DFT results

- NaAgO (space group I4/mmm): DFT-PBEsol formation enthalpy -0.82 eV per atom
- TaWCN (space group Pmm2): DFT (LDA) mean density of states in a window of roughly ±0.4 eV centred on EF 0.105 states/eV per atom
- zinc-blende InP (space group F-43m), (110) surface, 12.5 Å film: DFT-PBE electron affinity χ 4.08 eV; vs observed: electron affinity 4.38 eV (single crystal, (110) face, photoelectric threshold minus gap)
- InAlO3 (space group R32), germanium-on-indium substitution (GeIn), 1 in every 8 substituted: PBE+D3(BJ) (remark: doubtful: it includes the strain energy of another functional's geometry) substitutional energy 1.43 eV
- CsKCl2 (space group Cmcm): DFT-r2SCAN conduction-band effective mass 0.46 m_e
- Rb3BrI2 (space group P4/mmm), (110) surface, 6.0 Å film: DFT-PBEsol IP 5.14 eV
- IrPd (space group R-3m): DFT-PBEsol mean density of states in a window of roughly ±0.2 eV centred on EF 1.324 states/eV per atom, mean carrier speed at the Fermi energy 4.450 10⁵ m/s
- RhCoAl2 (space group P4/mmm): vdW-DF2 (remark: doubtful: it includes the strain energy of another functional's geometry) formation enthalpy -0.74 eV per atom
- MoSeTe (space group P3m1): DFT (LDA) cell volume per atom 22.1 Å3/atom
- SrCaTe2 (space group P4/mmm), (110) facet, thickness t = 12.9 Å: DFT-r2SCAN mean nearest-neighbour (NN) spacing 3.215 Å, film thickness measured between the outermost atomic centers 10.13 Å, shortest interatomic distance 3.116 Å
- Al3InP2Sb2 (space group P1), neutral phosphorus-on-antimony antisite (PSb) (next to 4 Al), 32-atom supercell: DFT-PBE avg. 1NN radial relaxation around the defect (+ outward, − inward) -0.211 Å, largest displacement of a host atom 0.234 Å
- SnGe4Se2Te3 (space group Cm), phosphorus-on-selenium substitution (PSe) (site 2 of 2), 1 in every 6 substituted: DFT-PBEsol a-axis length 7.239 Å, lattice parameter b 4.090 Å, cell length c 16.89 Å, average bond length at the dopant site (6 nearest neighbors) 2.662 Å, volumetric strain based on volume per atom -2.174 %